- orthorhombic Cd3SeTe2 (space group No. 21): LDA volume 27.7 Å³ per atom
- trigonal TaSi5C6 (space group No. 156), -2.4% (11-20) biaxial strain: GFN1-xTB (tight binding) volume 11.3 Å³ per atom